DFT results

According to r²SCAN+rVV10, CO₂ adsorbed on hydroxylated monoclinic HfO₂(1̄11) with 2.3 × 10¹⁴ terminal and 2.3 × 10¹⁴ bridging OH per cm² (associative (non-dissociative) adsorption at 0.76 nm⁻²) (remark: at best metastable, as a reacted form is lower in r2SCAN+rVV10) has a shortest bond from adsorbate C to surface Hf of 2.66 Å, a shortest bond from adsorbate O to surface Hf of 2.28 Å, a shortest bond from adsorbate C to surface O of 1.37 Å and a largest change in C-O bond length on adsorption of 0.104 Å.